Formula  Space group  System  Functional  Remark  Result
O/TiN(100) with 2.8 O atoms nm⁻² adsorbed on the originally clean surface  -  periodic surface cell, 0.71 nm² in area  r2SCAN+rVV10  a rebuilt layer, which a real surface needn't reach  vacuum level relative to the Fermi level 5.50 eV; ΔWF vs. unmodified surface 2.70 eV
HfAl  No. 63  stoichiometric compound  PBEsol + transition-state theory with r2SCAN vibrations  the same calculation in r2SCAN missed its lab check on diffusion in compounds; a lower path may exist  activation energy for net-transport (not tracer) diffusion of Hf along the a axis at 300 °C 4.42 eV; base-10 logarithm of the net-transport diffusion coefficient of hafnium along [100], as distinct from its tracer value, in cm²/s at 100 °C -59.7; base-10 logarithm of the net-transport diffusion coefficient of hafnium along [100], as distinct from its tracer value, in cm²/s at 300 °C -38.8; base-10 logarithm of the net-transport diffusion coefficient of hafnium along [100], as distinct from its tracer value, in cm²/s at 400 °C -33.0
H2O/2OH defect from one additional water molecule in amorphous In-Ga-Zn-O (cation composition 4:1:1)  -  at a site beside a void where it rests at charge 0 as two hydroxyls, with O bonded to Ga at 1.86 Å, In at 2.19 Å, and O bonded to Zn at 2.10 Å, In at 2.25 Å, In at 2.27 Å, Fermi level at the conduction band minimum, against water vapour  r2SCAN  a learned potential made the glass; not checked against measurements, and a related check on crystals missed; without dispersion; one site in one model  E_f (q = 0) -1.04 eV
the hcp Ru(0001) / Os2Al3-type Os2Al3(110) junction  -  listed from the bottom up, matched at 15:3 surface cells, strained by up to 1.3%, each crystal's close-packed rows turned from the last one's by 26°  LAK + Landauer transport  the same calculation in r2SCAN missed its lab check on sharp joins of pure metals; an idealized interface  area-specific resistance 2.04 fΩ m²; mean electron reflectivity seen from the lower Ru 82.0 %; average electron reflection probability on incidence from the upper Os2Al3 43.3 %; Landauer conductance divided by cross-sectional area 0.3072 ×10¹⁵ S/m²
aluminum-doped wurtzite Ga0.75Sc0.25N (33.3% of cation sites)  -  0 GPa, Ga20Al16Sc12N48 quasirandom supercell, single configuration  r2SCAN+rVV10  -  CN_eff(Ga) 4.0; mean bond length at Ga sites 1.955 angstrom; CN_eff(Al) 4.0; mean bond length at Al sites 1.903 angstrom; CN_eff(Sc) 4.0; mean bond length at Sc sites 2.075 angstrom
isolated slab with 2 metal-atom layers built from bulk ferroelectric Pca21 ZrO2 in the (111) orientation  -  polar axis: c, supercell: 1x2, area: 92 Å², O²⁻ moved from − face to + face: 1 per supercell, face signs: as-cut polarization  r2SCAN+rVV10  not checked against measurements; the film left that phase as it relaxed, and what it became depends on the search  avg. O bond length (O CN = 2, positive polar face) 2.00 angstrom; average net atomic charge (Bader) of oxygen with 2 cation neighbors at the polarization's positive face -1.25 e; avg. O bond length (O CN = 3, positive polar face) 2.14 angstrom; average net atomic charge (Bader) of oxygen with 3 cation neighbors at the polarization's positive face -1.33 e; avg. O bond length (O CN = 4, positive polar face) 2.23 angstrom; average net atomic charge (Bader) of oxygen with 4 cation neighbors at the polarization's positive face -1.35 e
aqueous cleavage of the In-O bond of In(OH)2(H2O)-OSn(OH)3 (a cluster model of an oxide of In, Ga, Zn or Sn, such as IGZO or ITO) by HF with H3O⁺  -  extra explicit H2O: 3, etchant: 1 mol/L, preassociated, pathway: metal binds incoming ligand first  LC-ωPBE-D3(BJ)/SMD//B3LYP-D4  this method missed its lab check; includes the metal's uptake of water; the metal may hold too few waters; forms with a further bridge, which can be much lower, were left out  Gibbs free energy of the reactant complex relative to the separated reactants at 25 °C -152.9 kJ/mol; ΔG_TS1 relative to the sum of the isolated reactants (In–F bond making, T = 25 °C) -114.8 kJ/mol; Gibbs free energy change from the separated reactants to the bond-intact intermediate bearing a new non-water ligand on the metal center at 25 °C -169.5 kJ/mol; Gibbs energy of the In–O cleavage transition state (TS2) at 25 °C measured from the reactants at infinite separation -119.1 kJ/mol; ΔG of the product complex vs. separated reactants (25 °C) -152.1 kJ/mol
TaN(10-11) surface reaction Ta(NH3)I2* → Ta(NH2)I2* + H* (ε phase, N-terminated slab)  -  -  harmonic transition-state theory on rev-vdW-DF2  this method missed its lab check on barriers; the barrier may be too low, as DFT didn't follow the whole path; the barrier may be far too high, as the path may not begin at the reactant's lowest pose  decadic logarithm of the forward rate coefficient in s⁻¹ at 200 °C 1.0; decadic logarithm of the forward rate coefficient in s⁻¹ at 300 °C 2.9; decadic logarithm of the forward rate coefficient in s⁻¹ at 400 °C 4.2; log10(k_rev/s⁻¹) at 300 °C, per site at unit coverages -6.0
reaction 13 NiSi(s) + Ni(CH2CHCH2)2(g) → 7 Ni2Si(s) + 6 SiC(s) + 5 H2(g)  -  -  RPBE//rev-vdW-DF2  this method missed its lab check, putting depositions too far uphill  reaction energy (electronic) -0.91 eV; ΔG_rxn (200 °C, each gas at 1 bar) -3.69 eV; ΔG_rxn (300 °C, each gas at 1 bar) -4.08 eV; ΔG_rxn (400 °C, each gas at 1 bar) -4.46 eV
reaction VH3(g) → VH2(g) + H(g)  -  -  CCSD(T)//ωB97X-D3(BJ)  not checked against measurements  bond dissociation energy D_0 2.30 eV
gaseous WCl2  -  name: tungsten dichloride  ωB97X-D3(BJ)  a ground state's spin is unsure  zero-point energy 0.053 eV
ZnInGaO4  R3m  P on Zn's site, ordered model, charge +3, no free-carrier scattering, averaged over directions  HSE06 (partly with r2SCAN force constants) + T-matrix and Boltzmann transport  the same calculation in r2SCAN missed its lab check on dopants that give free carriers; the defect's scattering is probably a little low; the real, disordered material conducts heat much less well  κL at 300 K with 1 × 10¹⁷ defects/cm³ 25.4 W/(m K); κph (T = 300 K, n_def = 1 × 10¹⁸ cm⁻³) 25.2 W/(m K); kL (300 K, defect conc. 1e19 cm⁻³) 23.5 W/(m K); 300 K lattice thermal conductivity at a defect density of 1E20 cm-3 16.8 W/(m K); lattice part of the thermal conductivity at 300 K with 1 × 10²¹ defects per cm³ 8.49 W/(m K)
the first transition state in the aqueous oxidation of the Si-Ge bond of SiH2F-GeH3 (a cluster model of SiGe) by H2O2  -  3 further explicit waters, etchant at 1 mol/L, multistep oxidation; at this point: Si-O forms and 2 H transfers  B3LYP-D4/C-PCM  -  silicon–germanium separation along the bond to the leaving group 2.413 angstrom; magnitude of the imaginary wavenumber 491 cm-1; Si-O distance (forming bond) 1.900 angstrom; angle θ between the incipient bond and the bond to the leaving group (LG) 86 degrees
H2O adsorbed on 4H-SiC(0001) with monolayer OH termination of the top Si atoms  -  undissociated, 1.02 molecules/nm²  RPBE-D3//r2SCAN+rVV10  not checked against measurements; an idealized termination  adsorption energy E_ads (negative = exothermic) -0.33 eV
formation of the ClF2⁺/F⁻ ion pair in electron collisions with free ClF3 molecules  -  -  B2GP-PLYP-D3(BJ)//ωB97X-D3(BJ)  not checked against measurements  0 K thermochemical limit for the reaction 9.36 eV
gaseous Ge(OAc)2  -  name: bis(acetato)germanium  ωB97X-D3(BJ)  -  Hirshfeld partial charge on germanium 0.38 e; Hirshfeld charge on each acetato ligand -0.19 e
Al  Fm-3m  in shear on (110) along [001], other stresses relaxed  RPBE  -  true shear stress τ at γ = 1.4% 0.45 GPa; true shear stress τ at γ = 3.5% 1.13 GPa; true shear stress τ at γ = 7% 2.25 GPa; true shear stress τ at γ = 10.5% 3.38 GPa; true shear stress τ at γ = 14% 4.43 GPa; true shear stress τ at γ = 17.5% 5.44 GPa
a bilayer of PtSSe (S-Pt-Se from the bottom) on H-MoTe2 in AbA CbA stacking  -  sites lettered from the bottom, anions in capitals, strained to a common lattice  HSE06-D3(BJ) on r2SCAN+rVV10 geometries  not checked against measurements; sensitive to the layer spacing, which this method didn't relax  energy relative to AbA BaC stacking -9.70 meV per unit cell
amorphous Ta2O5 surface bearing 4.7 OH groups per nm²  -  reaction O-[C5H13O2Si]* + Ru(EtCp)2 → O-Ru(EtCp)* + [C5H13O2Si]EtCp (Ru(EtCp)2 = bis(ethylcyclopentadienyl)ruthenium) at a full inhibitor layer of trimethoxy(propyl)silane (bound by Si(nPr)(OMe)3 + H* → SiC5H13O2* + CH4O; 1.6 per nm²), less one molecule per cell,, 1.27 nm² of surface per supercell  r2SCAN+rVV10  not checked against measurements; from a constrained structure, not a true saddle; one patch of a glass that a learned potential made; the slab has a lower form  saddle-point energy relative to the isolated reactants 4.27 eV; activation barrier from the adsorbed state 5.44 eV
gas-phase DEA channel C2H3 + e⁻ → CH2⁻ + CH  -  parent molecule: vinyl radical  B2GP-PLYP-D3(BJ)//ωB97X-D3(BJ)  not checked against measurements  0 K thermochemical limit for the reaction 6.45 eV
gaseous YH(OEt)2  -  name: diethoxohydridoyttrium  ωB97X-D3(BJ)  -  Y–H interatomic distance (central atom to ligand) 2.042 angstrom; Y–O interatomic distance (central atom to ligand) 2.018 angstrom; ∠H–Y–O 120 degrees; O–Y–O angle 121 degrees
bare Rh(111)  -  N atom (bonded to N) of intact adsorbed N2, coverage 1.01 per nm²  r2SCAN on r2SCAN+rVV10 geometries  -  ground-state Bader charge of N 0.37 e; final-state partial charge on N from Bader analysis, including the charge of the core hole -0.64 e; increase in the adsorbate's Bader electron population with the core hole (an overestimate of the charge transfer) 0.96
Al adatom layer on Al/Sc-terminated Al3Sc(111)  -  slab area 1.16 × 10⁻¹⁴ cm² per cell  rev-vdW-DF2  lies above a mixture of thinner and denser layers in rev-vdW-DF2  work function for an areal density of 8.6 adsorbates per nm² 4.12 eV; average net Bader charge on each adsorbate at 8.6 nm^-2 -0.10 e; work function for an areal density of 10.3 adsorbates per nm² 4.22 eV; average net Bader charge on each adsorbate at 10.3 nm^-2 -0.08 e; work function for an areal density of 12.1 adsorbates per nm² 4.29 eV; average net Bader charge on each adsorbate at 12.1 nm^-2 -0.07 e
gas-phase DEA channel PH(OH) + e⁻ → PH⁻ + OH  -  -  r2SCAN-D4//ωB97X-D3(BJ)  not checked against measurements  0 K thermochemical limit for the reaction 2.74 eV
SiF3–GeH3 + H2O (aqueous Si–Ge cleavage, SiGe cluster model)  -  associative pathway in pure water, 3 extra explicit H2O  ωB97M-V/SMD//B3LYP-D4  this method missed its lab check  ΔE_elec of the reactant complex vs. separated reactants -22.1 kJ/mol; Eel(TS1) − Eel(separated reactants) for Si–O bond formation with H transfer 10.0 kJ/mol; Eel(adduct intermediate) − Eel(separated reactants) -36.4 kJ/mol; relative electronic energy of TS2 (Si–Ge scission with 2 H transfers, separated reactants = 0) 37.3 kJ/mol; E_elec(PC) rel. to isolated reactants -119.5 kJ/mol
Σ97 (978)[11-2] symmetric tilt grain boundary in bcc Mo  -  -  RPBE  the same calculation in r2SCAN missed its lab check  GB energy 1.899 J m-2
free pair of neutral potassium and nickel atoms  -  sign convention: + for a positive Ni end, state: lowest found  scalar-relativistic r2SCAN  -  dipole moment with the atoms 1.8 Å apart -5.58 D; dipole moment with the atoms 2 Å apart -6.17 D; dipole moment with the atoms 2.2 Å apart -6.43 D
ferroelectric Pca21-phase Hf0.75Zr0.25O2 with uncompensated V_O (3.12% of O sites)  -  zero stress, single Hf24Zr8O62 SQS, homogeneous polarization switching via the tetragonal phase  LDA  not checked against measurements  polarisation switching barrier 65.2 meV per formula unit; end-point energy difference of the switching path (final minus initial) at fixed dopant arrangement 0.4 meV per formula unit; switched charge density along c divided by two (Ps) 58.4 μC cm⁻²
diamond cubic Si  No. 227  H on a lattice site  DD-RSH-CAM  a charge may not be stable; this method missed its lab check  (1−/2−) double acceptor level above the valence band 1.08 eV; (1−/2−) double acceptor level below the conduction band 0.01 eV
gas-phase reaction SiH3N(C(CH3)(NCH(CH3)2))(CH(CH3)2) → SiHN(C(CH3)(NCH(CH3)2))(CH(CH3)2) + H2  -  -  optB88-vdW//PBE0-D3(BJ)  the same calculation in ωB97M-V missed its lab check on main-group barriers  ΔH‡ at 298 K for one step 205.2 kJ/mol
amorphous multicomponent oxide with In, Ga and Zn cations in a mole ratio of 3:1:2  -  H on metal at an O vacancy holding two H (charge 0)  HSE06 on r2SCAN geometries  such values missed their lab check, which had only other elements; a learned potential made the glass; some sites include a lasting rearrangement of the glass  mean abs(C_Q) for ²H over 10 sites 0.061 MHz; ²H C_Q magnitude (min. of 10 sites) 0.038 MHz; ²H C_Q magnitude (max. of 10 sites) 0.091 MHz; standard deviation (1σ) of the magnitude of the ²H quadrupolar coupling constant C_Q over 10 sites 0.015 MHz
bare Si(001)-2×1 slab with Ge substituted for all Si in the three topmost layers  -  reaction SiH2Cl2(g) → SiHCl2* + H* (dissociative adsorption) at the two atoms of one dimer (bare Ge and bare Ge), slab model with a 2.36 nm² lateral cell  r2SCAN+rVV10  -  formed Si-Ge bond length in the final state (FS) 2.35 angstrom; formed H-Ge bond length in the final state (FS) 1.54 angstrom